Simulation summary

Compound & Method & d$_{min}$(adatom–C) at the lowest-energy adsorption site [Å] & Vertical distance above the outermost atom of the clean surface, at the minimum-energy site [Å] & Bader charge q in the most favorable site [e] & abs(μ$_{spin}$) on the adatom (Hirshfeld, lowest site) [μ_B] \\
\hline
Ir single adatom on graphene, 3% biaxial stretch & r²SCAN+rVV10 & 2.05 & 2.05 & 0.14 & 1.02 \\